LDA (VWN) predicts that Zn3Bi2 (Pn-3m) (remark: doubtful) has a density of states N(E) averaged over approximately E_F ± 0.2 eV of 0.291 states/eV per atom. DFT (LDA) gives Ru5Ir (P-6m2) a density of states N(E) averaged over approximately E_F ± 0.2 eV of 0.787 states/eV per atom. BLYP predicts that Ti4CN3 (Pm-3m) (under 2.5 GPa) has a density of states N(E) averaged over approximately E_F ± 0.2 eV of 0.410 states/eV per atom. DFT (r2SCAN) predicts that Fe5Ni (P-6m2) (remark: not the ground state) has a density of states N(E) averaged over approximately E_F ± 0.2 eV of 0.992 states/eV per atom, a spin polarization ratio near the Fermi energy of -74.31 % and a maximum site-projected spin moment of 2.668 μ_B.